When B substituting for Si (next to 1 Ge, 2 Si and 1 Sn) in Si4Ge3Sn in Cmm2 (1 in 16) is calculated with r²SCAN+rVV10, the calculated widest gap near the Fermi level is 0.210 eV and the calculated gap between filled and empty levels is 0.000 eV.